DFT results

When tetragonal B2PAs (P-4m2, No. 115) is calculated with PBEsol, the elastic Debye temperature is 821.1 K.
We ran rSCAN on LiCdCoF6 (P-31c) (spins ferromagnetic) and found that its net moment is 0.4 μB/atom.